First-principles data

Q: What does PBEsol give for Ba2ZrTiO6 (space group Fm-3m) (remark: doubtful: the cell and its end members may not have kept one structure)?
A: The energy of mixing ΔE_mix (reference states: BaTiO3 and BaZrO3, both in space group R3m) is -1.228 meV per atom.